Simulation summary

According to r2SCAN+D3(BJ), HOF in P2₁2₁2₁, No. 19 (at 2 GPa) has a min. optical phonon freq. at Γ (imag. as negative) of 97.84 cm-1.
At the HISS level, the Sc-Ti-W compound ScTiW in Imma, No. 74 shows a DOS within ~0.2 eV of E_F of 1.054 states/eV per atom.
According to r²SCAN, the Sc-Ti-Pt compound Sc₂TiPt₃ in Immm, No. 71 has a DOS within ~0.2 eV of E_F of 0.511 states/eV per atom.
At the r²SCAN level, Ti2Ru3Al in P4/mmm (+2.4% biaxial strain in the (001) plane) shows a lattice parameter a of 3.121 Å, a lattice parameter c of 8.938 Å, a D_calc of 8.126 g cm⁻³, a mean nearest-neighbour distance of 2.653 Å, a minimum first-shell distance around Al of 2.653 Å and a longest center-to-vertex distance in the Al coordination polyhedron of 2.653 Å.
At the r²SCAN level, the Zr-Ta-Mo compound ZrTaMo₂ in Fm-3m, No. 225 shows an atomic volume of 17.5 Å³ per atom.
According to PET-MAD-S 1.6 (machine-learned potential), BeCaSi₂As₄ in I-4, No. 82 has a min. optical phonon freq. at Γ (imag. as negative) of 67.72 cm-1.
According to r²SCAN, the beryllium copper chloride BeCu₂Cl₄ in I-42m, No. 121 has an orientationally averaged electronic relative permittivity ε_r,∞ of 3.478, a long-wavelength refractive index n_∞ averaged over polarisation directions of 1.865 and an optical birefringence (extraordinary minus ordinary) of -0.016.
According to GGA-PBEsol, Sn₂AsI in R-3m, No. 166 (fixed Pb₂AsI cell) has a min. optical phonon freq. at Γ (imag. as negative) of 27.89 cm-1.
At the PET-OMAD-S (machine-learned potential) level, rhombohedral Al₄C₃ (-1.2% [11-20] uniaxial strain) shows a direction-averaged lattice contribution to the thermal conductivity at 300 K of 21.77 W m⁻¹ K⁻¹, an in-plane (⊥ c) lattice thermal conductivity at 300 K of 23.44 W m⁻¹ K⁻¹, a κ_L along the c axis at 300 K of 18.44 W m⁻¹ K⁻¹ and an isotropic average of the lattice thermal conductivity tensor at 300 K in the absence of isotopic disorder of 21.82 W m⁻¹ K⁻¹.
According to r²SCAN, CdBaOS in P6₃mc, No. 186 (remark: without LO-TO splitting) has a highest-frequency Γ mode without LO–TO splitting of 521 cm-1.
According to r2SCAN-L, Be₄Na₄As₃P in I4mm, No. 107 has a reciprocal of the direction-averaged inverse hole effective mass of 0.346 m₀ and a NaBeP–NaBeAs mixing energy (P4/nmm endmembers as reference) of 1.946 meV per atom.
At the r²SCAN level, Au2InSn3 in P-4m2 shows a phonon contribution to the basal-plane electrical resistivity at 300 K of 21.89 μΩ cm, a phonon contribution to the c-axis resistivity at 300 K of 19.91 μΩ cm, an e-ph coupling constant of 0.647 and an electron mean free path (EMFP) at 300 K of 6.819 nm.
At the GGA-PBEsol level, the Co-Pt-Cu compound CoPt₅Cu₆ in P-62m, No. 189 shows a DOS within ~0.4 eV of E_F of 0.708 states/eV per atom, a DOS spin polarization near E_F of -30.45 %, an arithmetic mean of the Voigt and Reuss shear moduli of 75.93 GPa, a polycrystalline Young's modulus (Hill) of 204.2 GPa, a Γ-point frequency of the computational cell's topmost phonon branch of 247.4 cm-1 and a highest spin moment of any atom of 1.646 μ_B.
At the GGA-PBEsol level, Cu₂GeS₃ in Imm2, No. 44 shows a min. optical phonon freq. at Γ (imag. as negative) of 68.02 cm-1, a direction-averaged lattice contribution to the thermal conductivity at 300 K of 9.506 W m⁻¹ K⁻¹ and an isotropic average of the lattice thermal conductivity tensor at 300 K in the absence of isotopic disorder of 9.628 W m⁻¹ K⁻¹. Experimentally, Cu2GeS3 (high-temperature, F-43m) has a thermal conductivity of 1.2 W/(m K) (300 K).
According to AM05, MgZn2Se3 in P31m has a heat of formation of -0.83 eV/atom.
According to PET-OMat-S (machine-learned potential), the molybdenum vanadium carbide MoV₃C₄ in Pmm2, No. 25 (remark: without LO-TO splitting) has a highest-frequency Γ mode without LO–TO splitting of 667 cm-1.